Calculated properties

Formula, Space group, System, Method, Remark, Result
MnPd3Cd2, P2/m, (001) surface plane, RPBE, -, RPBE ΔE_ads(*H) 0.04 eV
KNi10Ge5, P4/m, (001) surface plane, RPBE, -, RPBE ΔE_ads(*H) -0.07 eV
Cu3S2, R-3m, "(0001) surface plane, slab: large", RPBE, -, RPBE ΔE_ads(*H) 0.41 eV
Ho15Ga29Sb, Cm, (001) surface, RPBE, -, RPBE ΔE_ads(*H) -0.24 eV
Li10Mg2O7, C2/m, (11-1) surface plane, RPBE, relaxed again to a volume 8% larger than its try's, RPBE ΔE_ads(*H) 0.56 eV
LiMgMnIn13GaAs16, P1, (10-1) surface plane, RPBE, relaxed again to a volume 8% larger than its try's, RPBE ΔE_ads(*H) -0.36 eV
Mg2RhAuSb2, I-42d, (110) surface plane, RPBE, -, RPBE ΔE_ads(*H) -0.22 eV
Ni3GeBi, P-6m2, (0001) surface plane, RPBE, relaxed again to a volume 8% larger than its try's, RPBE ΔE_ads(*H) 0.12 eV
Mn6Ge, C2/m, (001) surface plane, RPBE, relaxed again to an a axis 9% shorter than its try's, RPBE ΔE_ads(*H) -0.39 eV; RPBE ΔE_ads(*N) -1.16 eV; RPBE adsorption energy of H relative to that of N 0.77 eV
IrIn3, Pnma, (011) surface plane, RPBE, -, RPBE ΔE_ads(*H) -0.27 eV; RPBE ΔE_ads(*S) -0.67 eV; RPBE adsorption energy of H relative to that of S 0.40 eV
Ti29N35, P-1, "(001) surface, slab: large", RPBE, -, RPBE ΔE_ads(*H) -0.64 eV; RPBE ΔE_ads(*Cl) -0.73 eV; RPBE adsorption energy of H relative to that of Cl 0.09 eV
ReAlSi, P4/nmm, "(001) surface plane, slab: large", RPBE, -, RPBE ΔE_ads(*H) -0.65 eV; RPBE ΔE_ads(*Cl) -2.00 eV; RPBE adsorption energy of H relative to that of Cl 1.35 eV
TbZr2Co9, R-3m, (0001) surface, RPBE, -, RPBE ΔE_ads(*H) -0.74 eV; RPBE ΔE_ads(*N) -1.08 eV; RPBE adsorption energy of H relative to that of N 0.34 eV
NbTcO4, Pbcn, (130) surface plane, RPBE, -, RPBE ΔE_ads(*H) -0.14 eV
MnFe3Si4, R3, "(10-11) surface plane, slab: large", RPBE, -, RPBE ΔE_ads(*H) -0.25 eV; RPBE ΔE_ads(*S) -1.33 eV; RPBE adsorption energy of H relative to that of S 1.08 eV
Ti3Ru2Pd2, I4/mmm, (001) surface plane, RPBE, -, RPBE ΔE_ads(*H) -0.02 eV; ΔE_CO* (RPBE) -0.74 eV; ΔE_H* − ΔE_CO* from RPBE 0.72 eV